- gas-phase reaction ZnH(OtBu) → ZnH(OH) + Me2C=CH2: ωB97M(2)//PBE0-D3(BJ) (remark: not checked against measurements) reaction enthalpy change, ΔH_rxn (298 K) 60.9 kJ/mol
- the gas-phase reaction SiMe3(OEt) + NH3 → SiMe3(NH2) + EtOH: PBE0-D3(BJ) (remark: not checked against measurements) reaction enthalpy change, ΔH_rxn (298 K) 48.1 kJ/mol, entropy of reaction at 298 K and 1 bar 23 J/(mol K)
- gas-phase reaction SiCl(CH3)3 + SiF(OSiH3)3 → SiF(CH3)3 + SiCl(OSiH3)3, second reactant: a molecular model of a fluoride; surface modeled: silica: ωB97M-V//ωB97X-D3(BJ) (remark: not checked against measurements) enthalpy change from reactants to products at 298 K 11.5 kJ/mol, free enthalpy of reaction ΔrG at 100 °C and 1 bar 4.7 kJ/mol, free enthalpy of reaction ΔrG at 200 °C and 1 bar 3.4 kJ/mol, free enthalpy of reaction ΔrG at 300 °C and 1 bar 2.3 kJ/mol, free enthalpy of reaction ΔrG at 400 °C and 1 bar 1.2 kJ/mol
- the gas-phase reaction Ti(N(CH3)2)2Cl2 → TiH(N(CH3)2)Cl2 + CH3NCH2: RPBE//PBE0-D3(BJ) (remark: not checked against measurements) molar enthalpy of reaction at 298 K 178.4 kJ/mol
- gas-phase silylation reaction TiCl4 + Si2Cl6 → Ti(SiCl3)Cl3 + SiCl4: ωB97M-V//ωB97X-D3(BJ) (remark: not checked against measurements) enthalpy change from reactants to products at 298 K 50.9 kJ/mol, free enthalpy of reaction ΔrG at 100 °C and 1 bar 49.3 kJ/mol, free enthalpy of reaction ΔrG at 200 °C and 1 bar 49.4 kJ/mol, free enthalpy of reaction ΔrG at 300 °C and 1 bar 49.6 kJ/mol, free enthalpy of reaction ΔrG at 400 °C and 1 bar 49.8 kJ/mol
- gas-phase reaction WF4 → WF3 + F: r2SCAN-D4//PBE0-D3(BJ) molar enthalpy of reaction at 298 K 524.9 kJ/mol
- gas-phase reaction VCp2 + NH3 → VCp(NH2) + CpH: ωB97M-V//PBE0-D3(BJ) (remark: not checked against measurements) reaction enthalpy change, ΔH_rxn (298 K) 191.8 kJ/mol, reaction Gibbs energy, ΔrG, at T = 298 K and p = 1 bar 170 kJ/mol, reaction Gibbs energy, ΔrG, at T = 500 K and p = 1 bar 155 kJ/mol, reaction Gibbs energy, ΔrG, at T = 700 K and p = 1 bar 140 kJ/mol
- gas-phase reaction SiF2(CH3)2 → SiF(CH2)(CH3) + HF: CCSD(T)//PBE0-D3(BJ) (remark: not checked against measurements) molar enthalpy of reaction at 298 K 391.9 kJ/mol
- gas-phase reaction Al(N(CH3)2)2(MeCp) → Al(MeCp) + CH3N(CH3)N(CH3)CH3: PBE0-D3(BJ) (remark: not checked against measurements) molar enthalpy of reaction at 298 K 259.4 kJ/mol, entropy of reaction at 298 K and 1 bar 157 J/(mol K)
- gas-phase reaction Sb(OEt)3 → Sb(OH)(OEt)2 + C2H4: ωB97M(2)//PBE0-D3(BJ) (remark: not checked against measurements) reaction enthalpy change, ΔH_rxn (298 K) 56.1 kJ/mol
- gas-phase reaction SiH2(CH3)2 → SiHCH3 + CH4: RPBE//PBE0-D3(BJ) (remark: not checked against measurements) molar enthalpy of reaction at 298 K 198.1 kJ/mol
- gas-phase reaction SiCl3OCH(CH2N(CH3)2)(CH3) → CH3N(CH2)CH3 + SiCl3OCHCH3: CCSD(T)//PBE0-D3(BJ) (remark: not checked against measurements) molar enthalpy of reaction at 298 K 346.4 kJ/mol
- gas-phase reaction Mo(OMe)4 → MoH(OMe)3 + HCHO: CCSD(T)//PBE0-D3(BJ) (remark: not checked against measurements; a ground state's spin is unsure) reaction enthalpy change, ΔH_rxn (298 K) 140.2 kJ/mol
- gas-phase reaction WEt6 + H2O → WEt5(OH) + C2H6: PBE0-D3(BJ) (remark: not checked against measurements) reaction enthalpy change, ΔH_rxn (298 K) -140.3 kJ/mol, entropy of reaction at 298 K and 1 bar 8 J/(mol K)
- gas-phase reaction Al(CH3CH(CH2)CH3)Cl2 → Al(CH3)Cl2 + CH3CHCH2: rev-vdW-DF2//PBE0-D3(BJ) (remark: not checked against measurements) molar enthalpy of reaction at 298 K 75.0 kJ/mol
- protonolysis reaction NiCl2(g) + CH3OH(g) → Ni(CH3O)Cl(g) + HCl(g): ωB97M-V//ωB97X-D3(BJ) (remark: this method missed its lab check on transition metals' reaction enthalpies) enthalpy change from reactants to products at 298 K 56.5 kJ/mol, free enthalpy of reaction ΔrG at 100 °C and 1 bar 52.5 kJ/mol, free enthalpy of reaction ΔrG at 200 °C and 1 bar 51.7 kJ/mol, free enthalpy of reaction ΔrG at 300 °C and 1 bar 50.7 kJ/mol, free enthalpy of reaction ΔrG at 400 °C and 1 bar 49.8 kJ/mol
- gas-phase reaction Al(C2H5)2Cp → Al(C2H5)(CH2)Cp + CH3: r2SCAN+rVV10//PBE0-D3(BJ) (remark: not checked against measurements) molar enthalpy of reaction at 298 K 313.4 kJ/mol
- gas-phase reaction RhCl(CO)2 → RhCl(CO) + CO: ωB97M(2)//PBE0-D3(BJ) (remark: not checked against measurements; spin-orbit coupling is treated only roughly) molar enthalpy of reaction at 298 K 206.9 kJ/mol
- gas-phase reaction Ru(CO)5 → Ru(CO)4 + CO: RPBE//PBE0-D3(BJ) (remark: the same calculation in ωB97M-V missed its lab check) molar enthalpy of reaction at 298 K 105.9 kJ/mol
- gas-phase reaction Sc(MeCp)3 + HF → Sc(MeCp)2F + MeCpH: CCSD(T)//PBE0-D3(BJ) (remark: not checked against measurements) reaction enthalpy change, ΔH_rxn (298 K) -101.2 kJ/mol
- the gas-phase reaction Hf(CH3O)(MeCp)2(CH3) + Si(NH2)4 → Hf(MeCp)2(CH3)(NH2) + Si(NH2)3(OCH3), second reactant: a molecular model of an amino group; surface modeled: silicon nitride: ωB97M-V//ωB97X-D3(BJ) (remark: not checked against measurements) enthalpy change from reactants to products at 298 K 17.1 kJ/mol, free enthalpy of reaction ΔrG at 100 °C and 1 bar 7.9 kJ/mol, free enthalpy of reaction ΔrG at 200 °C and 1 bar 5.3 kJ/mol, free enthalpy of reaction ΔrG at 300 °C and 1 bar 2.7 kJ/mol, free enthalpy of reaction ΔrG at 400 °C and 1 bar 0.0 kJ/mol
- the gas-phase reaction Ir(hfac)(chd) + NH3 → Ir(NH2)(chd) + Hhfac, chd: 1,3-cyclohexadiene, hfac: hexafluoroacetylacetonato: PBE0-D3(BJ) (remark: not checked against measurements) reaction enthalpy change, ΔH_rxn (298 K) 115.4 kJ/mol, entropy of reaction at 298 K and 1 bar 49 J/(mol K)
- the gas-phase reaction MoF6 + Si(NH2)4 → Mo(NH2)F5 + SiF(NH2)3, second reactant: a molecular model of an amino group; surface modeled: silicon nitride: r2SCAN-D4//ωB97X-D3(BJ) (remark: not checked against measurements) enthalpy change from reactants to products at 298 K -58.9 kJ/mol
- gas-phase reaction AlMeCl2 + NH3 → AlCl2(NH2) + CH4: r2SCAN-D4//PBE0-D3(BJ) (remark: not checked against measurements) reaction enthalpy change, ΔH_rxn (298 K) -90.0 kJ/mol